Calculated properties

compound & case & functional & result \\
\hline
gas-phase silylation Co(tmeda)Cl2 + SiH2Cl2 → Co(SiHCl2)(tmeda)Cl + HCl & tmeda: tetramethylethylenediamine & ωB97X-D3(BJ) & Co-Cl distance (reacting bond in the first reactant) 2.21 Å; Co-Cl Mayer bond order (reacting bond in the first reactant) 0.85; Hirshfeld charge on the Co in the first reactant 0.26 e; H-Si distance (reacting bond in the second reactant) 1.47 Å; H-Si Mayer bond order (reacting bond in the second reactant) 0.94 \\
gas-phase ligand exchange between CoCl2 and Zn(C2H5)2 to form Co(C2H5)Cl and Zn(C2H5)Cl & - & ωB97X-D3(BJ) & Co-Cl distance (reacting bond in the first reactant) 2.09 Å; Co-Cl Mayer bond order (reacting bond in the first reactant) 1.13; Hirshfeld charge on the Co in the first reactant 0.44 e; Zn-C distance (reacting bond in the second reactant) 1.96 Å; Zn-C Mayer bond order (reacting bond in the second reactant) 0.97; Hirshfeld charge on the Zn in the second reactant 0.48 e \\